Computed values

Experiment gives unstrained GaSe (hexagonal, P63/mmc) an electron mass of 1.6 m_e (along c). Calculations on γ-GaSe (space group R3m) (+1% uniaxial strain along [11-20]) with r2SCAN+D3(BJ) yield a CBM effective mass of 0.14 m0. With mBEEF, we obtain for Al7NSb6 (space group I-4m2) a CBM effective mass of 0.33 m0. Calculations on ZnMgSe2 (space group R3m) ((10-10) plane strained biaxially by +2.4%) with hybrid DFT (HSE06) yield a CBM effective mass of 0.16 m0. With r2SCAN+rVV10, we obtain for C7H8S (space group P21) a CBM effective mass of 1.35 m0. Calculations on BaSr3Zr4O12 (space group P-42m) with DFT (r2SCAN) yield a CBM effective mass of 0.67 m0. With rev-vdW-DF2, we obtain for Ba3SrGe2O6 (space group P-3m1) (+2% biaxial strain in the (10-10) plane) (remark: doubtful) a CBM effective mass of 0.95 m0. With HSE06+D3, we obtain for hexachlorobenzene (space group P21/c) ((100) plane strained biaxially by +1%) (remark: doubtful) a CBM effective mass of 3.67 m0. Calculations on TlKO (space group C2/m) with DFT (PBEsol) yield a CBM effective mass of 0.39 m0. Calculations on scandium dioxide (space group C2/m) ((001) plane strained biaxially by +2.4%) with r2SCAN+D3(BJ) yield a CBM effective mass of 1.70 m0. In the lab, Ar (solid, Fm-3m) shows an electron mass of 0.45 m_e (from Wannier series of CH3I impurity, impurity exciton spectra). With HSE06+D3, we obtain for bcc Ar (space group Im-3m) a CBM effective mass of 0.61 m0. Calculations on C6H6INO (space group P21) (at 1 GPa) with DFT-LDA (remark: doubtful) yield a CBM effective mass of 4.88 m0. In the lab, unstrained ZnS (hexagonal (C6v)) shows an electron mass of 0.28 m_e (single crystal). With hybrid DFT (HSE06), we obtain for zinc sulphide (space group P3m1) (under biaxial strain of -2.4% in the (11-20) plane, other dimensions fixed) a CBM effective mass of 0.21 m0. Calculations on Al3Ga3P4N2 (space group P3m1) with DFT (r2SCAN) yield a CBM effective mass of 0.19 m0. Calculations on Be4CdS2Se3 (space group Imm2) with DFT (PBEsol) (remark: doubtful) yield a CBM effective mass of 0.48 m0. Calculations on ZnCd2Mg2Se5 (space group P1) (cell parameters taken from Mg2Cd2ZnS5) with DFT (PBEsol) yield a CBM effective mass of 0.14 m0. With HSE06+D3(BJ), we obtain for YBrClI (space group P-1) (-0.5% uniaxial strain along [010]) a CBM effective mass of 1.12 m0. Calculations on HgZnMg2SSe3 (space group Pm) (P = 1 GPa) with DFT (PBEsol) yield a CBM effective mass of 0.10 m0. With DFT (PBEsol), we obtain for Ba2ScAgO4 (space group P4/mmm) a CBM effective mass of 1.63 m0. With r2SCAN+rVV10, we obtain for SrPb2Br6 (space group R-3m) a CBM effective mass of 0.47 m0. With DFT (PBEsol), we obtain for HfZnO3 (space group R-3) (P = 6 GPa) a CBM effective mass of 0.39 m0. With DFT (r2SCAN), we obtain for TiZrSnBaO6 (space group P4mm) ((001) plane strained biaxially by -2.25%) a CBM effective mass of 0.87 m0. Calculations on selenium monosulfide (space group P1) (P = 1.5 GPa) with DFT-LDA yield a CBM effective mass of 0.85 m0. With r2SCAN+D3(BJ), we obtain for Bi2Si3Se9 (space group P63/m) a CBM effective mass of 0.68 m0. With DFT (r2SCAN), we obtain for Cs4Au2AsP (space group Amm2) a CBM effective mass of 0.42 m0. With DFT (PBEsol), we obtain for tin(II) pyrophosphate (space group P21/c) (cell parameters taken from Cu2P2O7) a CBM effective mass of 0.49 m0. Calculations on C5H12N2S (space group P21/c) (P = 0.5 GPa) with DFT-LDA yield a CBM effective mass of 2.97 m0. Calculations on Al2Ga3P4Sb (space group R3m) with TASK (remark: doubtful) yield a CBM effective mass of 0.22 m0. With TASK, we obtain for carbon ditelluride (space group Pbcn) (P = 1.5 GPa) (remark: doubtful) a CBM effective mass of 0.53 m0. With DFT (r2SCAN), we obtain for LiLa2O3H (space group Immm) (+3% shear strain between [100] and [010]) a CBM effective mass of 0.67 m0. Calculations on BeO (space group P42/mnm) (+2% biaxial strain in the (100) plane) with DFT (r2SCAN) yield a CBM effective mass of 0.56 m0. With r2SCAN+D3(BJ), we obtain for ZnAs2Te (space group R3m) ((0001) plane strained biaxially by +0.5%) (remark: doubtful) a CBM effective mass of 0.23 m0. With rVV10, we obtain for C2Cl4N3P (space group Cmcm) ((001) plane strained biaxially by +0.5%) (remark: doubtful) a CBM effective mass of 3.69 m0.